DFT results

MACE-MPA-0 (machine-learned potential) run on InScB2N4 (space group P3m1) (remark: without LO-TO splitting) finished: ω_max(Γ) = 1105 cm⁻¹